DFT results

1. Li2TlAlSe2S2 in C2: MACE-MPA-0 (machine-learned potential) modulus of rigidity (Hill average) 17.36 GPa, Young's modulus (Voigt–Reuss–Hill average) 44.72 GPa, ν_VRH 0.288, longitudinal wave speed c_L in a polycrystal 3.777 km/s, transverse wave speed c_T in a polycrystalline solid 2.063 km/s, Debye temperature (elastic) 238.2 K